Calculated properties

1. 4H-SiC [P63mc], H on C's site, 4H polytype, quasi-cubic (k) C site, charge -1, H relaxed off the site, no free-carrier scattering, 1e20 defects/cm³: HSE06 (partly with r²SCAN force constants) + T-matrix and Boltzmann transport (remark: the same calculation in r2SCAN missed its lab check on dopants that give free carriers; the defect's scattering is probably a little low; from a small supercell, whose images affect the defect strongly; rough, as an atom is too loosely held to be harmonic) ⟨τph-def⁻¹⟩ at 2 THz 63 ns⁻¹, ⟨τph-def⁻¹⟩ at 3 THz 300 ns⁻¹, ⟨τph-def⁻¹⟩ at 4 THz 87 ns⁻¹, ⟨τph-def⁻¹⟩ at 6 THz 160 ns⁻¹, ⟨τph-def⁻¹⟩ at 8 THz 130 ns⁻¹, ⟨τph-def⁻¹⟩ at 12 THz 140 ns⁻¹
2. an O vacancy with added N near the interface of amorphous Al2O3 on amorphous InGaZnO4, 5.1 Å into the amorphous Al2O3 from interface 2: TASK (remark: one site in one model; a metastable level in HSE06; the defect moves or rebonds away from this site; a nearby site is lower; a lower state of another sort isn't counted; includes a wider rearrangement of the stack; an unsure charge correction; the same calculation in HSE06 missed its lab check) (+4/+3) charge transition level above the VBM of amorphous InGaZnO₄ 2.32 eV
3. SiH3SiH2 adsorbed on Si-terminated CoSi2(111) precovered with 3.4 (EtCp) per nm², 1.49 nm² cell: rev-vdW-DF2 (remark: this method missed its lab check on clean surfaces; the layer has a lower arrangement that the search missed) formation energy referenced to gas-phase SiH₄ and H₂ -0.21 eV
4. fluorinated MgO(111), with 13.1 F per nm², reaction Mg* + 2 F* + 2 CH4(g) → Mg vacancy + Mg(CH3)2(g) + 2 HF(g) at a top Mg atom (originally bonded to 3 O and 3 F), lateral cell area of 1.22 nm²: rev-vdW-DF2//r²SCAN+rVV10 (remark: r2SCAN+rVV10 missed its lab check on which materials etch) energy of the overall reaction per atom removed 10.41 eV
5. interstitially incorporated Pt in amorphous WSi₂, largest-void insertion with ionic relaxation, mean of the per-site values: RPBE on r²SCAN geometries (remark: the same calculation in r2SCAN missed its lab check; a learned potential made the glass; single hops understate the barrier to diffusion) minimum single-hop barrier 1.00 eV, E_sol at the TS of the minimum-barrier hop (vs. bulk Pt) -0.29 eV
6. amorphous InGaZnO₄ with 6.9 OH groups/nm², N atom (in C12H33N4Zr; bonded to H, 2 C and Zr) of reacted Zr(NEtMe)4 (turned into C12H33N4Zr (with H from the slab, on Ga and O)), adsorption density 0.43 nm⁻²: r²SCAN+rVV10 (remark: one small patch, and a learned potential made the glass; the surface is metastable, as it has a lower form; other products may be lower) N–H bond length 1.02 Å, min. N-C bond distance 1.47 Å, N-C bond length (max) 1.48 Å, N–Zr bond length 2.44 Å, height above the topmost non-hydrogen atom of the adsorbate-free surface 1.1 Å
7. the reaction RuHCl(CO)3* → RuCl(CO)3* + H* on Al/Ru-terminated RuAl(110): harmonic transition-state theory on r²SCAN+rVV10//rev-vdW-DF2 (remark: the same calculation in rev-vdW-DF2 missed its lab check on barriers; the slab's lower magnetic state isn't used) base-10 logarithm of the forward reaction rate constant in s⁻¹ at 200 °C 12.6, base-10 logarithm of the forward reaction rate constant in s⁻¹ at 300 °C 12.9, base-10 logarithm of the forward reaction rate constant in s⁻¹ at 400 °C 13.1, lg(k_rev/s⁻¹) at 300 °C, site-normalised, unit coverages 6.9
8. elementary step AlHF* + * → AlF* + H* on NiAl(100) with Al termination: optB88-vdW//rev-vdW-DF2 (remark: the same calculation in rev-vdW-DF2 missed its lab check) activation energy from the adsorbed reactant 0.38 eV
9. amorphous phase of In-Ga-Zn-O with 5:1:3 cation stoichiometry, Zn atom (bonded to 3 O; to 4 O without the defect; 1.73 Å from the defect) at an O vacancy (charge 0; the missing O was bonded to 2 In and 2 Zn; nearest metals Zn at 1.6 Å, Zn at 1.7 Å, In at 2.0 Å, In at 2.3 Å and Ga at 3.3 Å): r²SCAN (remark: not checked against measurements; a learned potential made the glass; the structure isn't a minimum in HSE06; with the core hole its sign may differ) initial-state ΔBE(Zn 1s) vs. the Zn mean in the defect-free film 0.99 eV, defect-induced initial-state shift in the Zn 1s binding energy of the same atom 0.78 eV
10. rutile GeO₂, arsenic-for-germanium substitution neighboring a silicon-for-germanium substitution, energetically preferred configuration in each charge state: HSE (remark: not checked against measurements) min eig(Pij), elastic dipole tensor, q = -1, EF − E_VBM = 0 (positive for expansion) 2.8 eV, median eigenvalue of Pij for q = -1 and EF = Ev (positive = lattice expansion) 13.3 eV, P_max(q = -1, EF = E_VBM), largest eigenvalue of the elastic dipole tensor (positive = expansion) 13.4 eV
11. Ru(101̄0) whose terrace holds 6.5 Cl atoms per nm², etch step *RuO2Cl + *Cl → RuO2Cl2(g) (the Ru is an adatom, and takes Cl from the terrace), lateral cell area of 0.92 nm²: RPBE//r²SCAN+rVV10 (remark: not checked against measurements; its electronic state is in doubt; r2SCAN+rVV10's magnetism here may be an artefact; the product is barely a minimum) ΔE to the adsorbed final state, prior to desorption 1.00 eV, desorption energy of the product molecule 1.95 eV
12. F_O defect in a-Ga-Zn-O (Ga/Zn = 5/1), O site, pre-defect bonds 1.84/1.86 Å to Ga and 2.03 Å to Zn, EF = EC, vs. ½F₂ and ½O₂: DD-PBE0 (remark: a learned potential made the glass; not checked against measurements; one site in one model; it settled at another place or with other bonds) E_f (q = +1) 0.64 eV
13. Si [Fd3̄m], Tl_Si at the 90° Shockley partial, Burgers vector 1/6⟨112⟩, line along ⟨110⟩, glide plane (111), core structure: glide set, with the single-period reconstruction, one defect per 15.4 Å of line: r²SCAN (remark: this method missed its lab check) Eb to the dislocation (q = -1, Eb > 0 attractive) 0.75 eV, Eb to the dislocation (q = +1, Eb > 0 attractive) 0.84 eV, Eb to the dislocation (q = 0, Eb > 0 attractive) 0.72 eV
14. amorphous phase of In-Ga-Zn-O with 1:1:2 cation stoichiometry, O atom (bonded to 2 Ga and 2 Zn; to 2 Ga and 1 Zn without the defect; 3.83 Å from the defect) at an O vacancy with one H 2.2 Å away (charge -1; as H on metal; the missing O was bonded to 2 Ga and 1 Zn; the metals nearest to the vacant site are Ga at 1.6 Å, Zn at 1.7 Å, Ga at 2.7 Å, Zn at 3.1 Å and Zn at 3.2 Å): HSE06 on r²SCAN geometries (remark: such values missed their lab check; a learned potential made the glass; metals trap two of the electrons, and in HSE06 such forms are almost never as stable as charge +1; includes a lasting rearrangement of the glass) nuclear quadrupole coupling constant C_Q of ¹⁷O -2.89 MHz
15. thermal atomic layer deposition of Mo on the (111) face of molybdenum from allyldicarbonyl(cyclopentadienyl)molybdenum(II) and then H₂, doses: 10 Pa for 2 s then 100 Pa for 10 s, with 5 s purges: a mean-field microkinetic model on RPBE//rev-vdW-DF2 (worse than guessing on published processes) (remark: this model missed its lab check; the precursor already loosens a ligand as it lands; the model has no sink for the precursor's carbon, so any that stays limits growth; no growth of Mo, with solid Mo2C favoured; that may be false, as this functional puts deposition too far uphill) net growth per cycle (GPC) of Mo at 200 °C 0.00 atoms/nm², net growth per cycle (GPC) of Mo at 300 °C 0.00 atoms/nm², net growth per cycle (GPC) of Mo at 400 °C 0.00 atoms/nm²
16. interstitially incorporated In in amorphous Ni₅₀Ta₅₀, largest-void insertion with ionic relaxation, mean of the per-site values: r²SCAN (remark: a learned potential made the glass) net atomic charge of In at its resting site from Bader analysis -0.15 e, QTAIM atomic volume of In at the equilibrium position 17.6 Å^3, m_In at the local minimum 0 Bohr magnetons, first-neighbour distance of the In atom at its local energy minimum 2.50 Å
17. monoclinic HfO₂, fluorine-for-oxygen substitution neighboring a strontium-for-hafnium substitution, charge 0, spin 1/2, on the O site with 3 Hf at a mean 2.08 Å, about C1 symmetry, nucleus: Hf with 7 O at 2.03 to 2.27 Å, 3.91 Å from the atom with the most spin: HSE (remark: this charge is never the stable one; the isotropic part lacks core polarization) Hf-177 isotropic HFCC 7.94 MHz, dipolar ¹⁷⁷Hf hyperfine coupling constant T (A∥ = a_iso + 2T) 3.34 MHz
18. NH₂- and NH-covered beta-phase Si₃N₄(0001) (6.0 and 6.0 per nm², respectively), Sb atom (in C4H10O2Sb; bonded to 2 O, and to N of the surface) of the adsorbed product of the step N-H* + Sb(OEt)3 → N-Sb(OEt)2* + EtOH, adsorption density 0.67 nm⁻²: r²SCAN on r²SCAN+rVV10 geometries (remark: the product may have lower forms; less sure, as electrons probably drifted into a level that the hole pulls down) Bader charge on Sb in the core-hole state, including the charge of the hole 2.09 e, Bader electrons gained by the adsorbate upon core-hole creation (overestimates the charge transfer) 0.32
19. wurtzite GaN [P63mc], Be on Ga's site next to Mn on Ga's site, charge -1, spin 2, about Cs symmetry, nucleus: N with 1 Be at 1.83 Å, 1 Mn at 1.92 Å and 2 Ga at 1.97 Å, 1.92 Å from the atom with the most spin: PBEsol on HSE06 geometries a_iso(¹⁴N) -1.92 MHz, nitrogen-14 anisotropic hyperfine parameter (A∥ − a)/2 -1.41 MHz, N↑ − N↓ in the atom's Voronoi cell -0.004 electrons
20. Ta_W substitutional defect at the (114) symmetric [11̄0]-tilt grain boundary in C11b WSi₂, 1 solute atom per 0.82 nm²: r²SCAN (remark: not checked against measurements) minimum segregation energy over all sites, relative to a substitutional site in bulk WSi₂ (negative if bound) -0.38 eV
21. OsAl [Pm-3m], Ir migration by the vacancy mechanism, on Os's site, paired with a vacancy of Os: r²SCAN net Bader charge of the Ir atom in the transition state -2.37 e, m_Ir at the TS 0 Bohr magnetons, relaxation volume at the saddle point 1.9 Å^3, shortest Ir–Al separation in the transition-state geometry 2.59 Å, shortest Ir–Os separation in the transition-state geometry 2.90 Å
22. amorphous SiO₂ with 4.1 OH/nm², band of the O-H stretch of weakly hydrogen-bonded OH bonded to Si (one mode per cell) at the reacting site before the step O-H* + O-Ru(EtCp)* → (O)2Ru* + EtCpH (earlier: Ru(EtCp)(dmpd) binds at O-H and loses dmpd as Hdmpd; dmpd = 2,4-dimethylpentadienyl), lateral cell size 1.5 nm²: GGA-PBEsol (remark: such values missed their lab check in r2SCAN+rVV10; one small patch, and a learned potential made the glass) harmonic vibrational wavenumber ν̃ 3595 1/cm
23. gaseous Sn(acac)2, name: bis(acetylacetonato)tin: G0W0@ωB97X-D3(BJ)//ωB97X-D3(BJ) (remark: not checked against measurements) IE of occupied level 2, numbered from the top with degenerate levels merged 8.7 eV, IE of occupied level 3, numbered from the top with degenerate levels merged 9.7 eV, IE of occupied level 4, numbered from the top with degenerate levels merged 11.0 eV, IE of occupied level 5, numbered from the top with degenerate levels merged 11.7 eV, IE of occupied level 6, numbered from the top with degenerate levels merged 12.3 eV, IE of occupied level 7, numbered from the top with degenerate levels merged 12.6 eV
24. bare Cu2O(111), surface Cu atom (bonded to O; 2.9 Å below the adsorbate-free surface's top heavy atom; one of 3 alike) beside reacted AlMe2(OiPr) (split into C4H10AlO (on Cu and O) and CH3 (on O)), coverage 0.81 per nm²: r²SCAN ΔSCF on r²SCAN+rVV10 geometries (remark: its lab check passed, but had no case like this; another termination may be more stable; the surface is metastable, as it has a lower form; includes a rearrangement of the slab; other products may be lower; less sure for a transition metal in a compound) ΔBE(Cu 2p3/2) vs. the substrate peak 0.19 eV, initial-state term of ΔEB(Cu 2p3/2) relative to the substrate line 0.19 eV, final-state term of ΔEB(Cu 2p3/2) relative to the substrate peak 0.00 eV